First-principles data

Formula; Space group; System; Functional; Remark; Result
cubic AlSb; -; palladium on the aluminum site (Pd_Al); r2SCAN+rVV10; -; "Bader charge of the Pd atom (defect charge 0) -0.40 e; Bader charge of the Pd atom (defect charge -2) -0.48 e; Bader charge of the Pd atom (defect charge -3) -0.58 e"
paraguanajuatite (Bi2Se3); -; palladium on the bismuth site (Pd_Bi); r2SCAN+rVV10; this charge state isn't settled; Bader charge of the Pd atom (defect charge -1) 0.24 e
rhombohedral Bi2Te3; R-3m; palladium on the bismuth site (Pd_Bi); r2SCAN+rVV10; this charge state isn't settled; "Bader charge of the Pd atom (defect charge +1) -0.01 e; Bader charge of the Pd atom (defect charge -1) -0.05 e"
Dy2O3; Ia-3, No. 206; Pd atom occupying a Dy lattice site, at the 8a Wyckoff position with 6 O nearest neighbours, average distance 2.28 Å; r²SCAN; -; "Bader charge of the Pd atom (defect charge +1) 1.44 e; Bader charge of the Pd atom (defect charge 0) 1.21 e; Bader charge of the Pd atom (defect charge -1) 0.99 e; Bader charge of the Pd atom (defect charge -2) 0.53 e; Bader charge of the Pd atom (defect charge -3) -0.07 e"
α-PdCl2(110); -; top Pd atom (originally bonded to 4 Cl) carrying 2 C2H5 (the surface has 2 Cl fewer), 1.55 nm² cell; r2SCAN+rVV10; a state may be metastable; "Bader charge of the Pd atom 0.53 e; total Bader charge of the ligands -0.02 e; outward displacement of the Pd atom -0.03 Å; length of the Pd atom's shortest bond to the surface 2.32 Å; number of the Pd atom's remaining bonds to the surface 2"